Simulation summary

- antimony telluride (No. 164), 2D slab, 3 ML: DFT-LDA electron affinity 4.61 eV
- Rb2ZnAsH (No. 11), (010)-oriented surface, 8.4 Å thick: HSE12s electron affinity 1.20 eV